First-principles data

## Cu2F8Sn (C2/m)
r²SCAN results
electron density of states mass: 4.1 m_e
effective density of conduction states at 300 K: 2e+20 per cm³
distance to the next conduction band of its spin: 0.03 eV
hole mass: 2.6 m_e
hole density of states mass: 5.4 m_e
effective density of valence states at 300 K: 3.1e+20 per cm³

## BaC2MgO6 (R-3)
r²SCAN results
electron density of states mass: 0.99 m_e
effective density of conduction states at 300 K: 2.5e+19 per cm³
distance to the next conduction band: 0.06 eV
hole mass: 2.6 m_e
hole density of states mass: 4.2 m_e
effective density of valence states at 300 K: 2.2e+20 per cm³

## AsBr6Li2Na (R3)
r²SCAN+rVV10 results
electron density of states mass: 12 m_e
effective density of conduction states at 300 K: 1e+21 per cm³
distance to the next conduction band: 0.00 eV
hole mass: 2.9 m_e
hole density of states mass: 7.7 m_e
effective density of valence states at 300 K: 5.4e+20 per cm³

## Rb2Te3 (Pnma)
r²SCAN+rVV10 results
electron density of states mass: 1.3 m_e
effective density of conduction states at 300 K: 3.7e+19 per cm³
distance to the next conduction band: 0.00 eV
hole mass: 1.4 m_e
hole density of states mass: 2.7 m_e
effective density of valence states at 300 K: 1.1e+20 per cm³

## CaCoSnO4 (Imma)
r²SCAN+U results
electron density of states mass: 0.40 m_e
effective density of conduction states at 300 K: 6.3e+18 per cm³
distance to the next conduction band of its spin: 1.17 eV
hole mass: 3.8 m_e
hole density of states mass: 9.5 m_e
effective density of valence states at 300 K: 7.4e+20 per cm³

## CeCoF6Rb (Imma)
r²SCAN+U results
electron density of states mass: 38 m_e
effective density of conduction states at 300 K: 5.8e+21 per cm³
distance to the next conduction band of its spin: 0.05 eV
hole density of states mass: 39 m_e
effective density of valence states at 300 K: 6.2e+21 per cm³
distance to the next valence band of its spin: 1.57 eV

## Au3K2P2Rb (R-3m)
r²SCAN+rVV10 results
electron density of states mass: 0.41 m_e
effective density of conduction states at 300 K: 6.5e+18 per cm³
distance to the next conduction band: 0.53 eV
hole mass: 0.65 m_e
hole density of states mass: 1.7 m_e
effective density of valence states at 300 K: 5.4e+19 per cm³

## Br8CoFe2K (P1)
r²SCAN+U+rVV10 results
electron density of states mass: 7.9 m_e
effective density of conduction states at 300 K: 5.6e+20 per cm³
distance to the next conduction band of its spin: 0.05 eV
distance to the conduction bottom of the other spin: 1.11 eV
hole mass: 9.4 m_e
hole density of states mass: 6.4 m_e

## FeGa2S2Se2 (C2)
r²SCAN results
electron density of states mass: 3.2 m_e
effective density of conduction states at 300 K: 1.4e+20 per cm³
distance to the next conduction band of its spin: 0.48 eV
hole mass: 5.6 m_e
hole density of states mass: 7.7 m_e
effective density of valence states at 300 K: 5.3e+20 per cm³

## BrCrLi6O5 (I-4m2)
r²SCAN+U results
electron density of states mass: 2.5 m_e
effective density of conduction states at 300 K: 9.7e+19 per cm³
distance to the next conduction band of its spin: 1.62 eV
distance to the conduction bottom of the other spin: 0.88 eV
hole mass: 7.2 m_e
hole density of states mass: 11 m_e

## ordered In0.5Ga0.5F2 (C2/c)
r²SCAN results
electron density of states mass: 1.3 m_e
effective density of conduction states at 300 K: 3.6e+19 per cm³
distance to the next conduction band: 0.80 eV
hole mass: 1.3 m_e
hole density of states mass: 1.5 m_e
effective density of valence states at 300 K: 4.7e+19 per cm³

## AgScSe2 (R3m)
r²SCAN results
electron density of states mass: 2.2 m_e
effective density of conduction states at 300 K: 8.1e+19 per cm³
distance to the next conduction band: 1.43 eV
hole mass: 0.52 m_e
hole density of states mass: 0.87 m_e
effective density of valence states at 300 K: 2.1e+19 per cm³

## Sc2Se4Ti (C2/m)
r²SCAN results
electron density of states mass: 2.4 m_e
effective density of conduction states at 300 K: 9.1e+19 per cm³
distance to the next conduction band of its spin: 0.03 eV
hole mass: 1.4 m_e
hole density of states mass: 1.7 m_e
effective density of valence states at 300 K: 5.3e+19 per cm³

## FeO3Zn (P-1)
r²SCAN+U results
electron density of states mass: 8.2 m_e
effective density of conduction states at 300 K: 5.9e+20 per cm³
distance to the next conduction band of its spin: 1.24 eV
hole mass: 4.1 m_e
hole density of states mass: 5.4 m_e
effective density of valence states at 300 K: 3.1e+20 per cm³

## C7H8BrCuNO (P-1)
r²SCAN+rVV10 results
electron density of states mass: 19 m_e
effective density of conduction states at 300 K: 2e+21 per cm³
distance to the next conduction band of its spin: 0.01 eV
hole mass: 29 m_e
hole density of states mass: 11 m_e
effective density of valence states at 300 K: 8.8e+20 per cm³

## F8KNa2Sn (P2/m)
r²SCAN results
electron density of states mass: 20 m_e
effective density of conduction states at 300 K: 2.2e+21 per cm³
distance to the next conduction band of its spin: 3.85 eV
hole density of states mass: 21 m_e
effective density of valence states at 300 K: 2.4e+21 per cm³
distance to the next valence band of its spin: 0.14 eV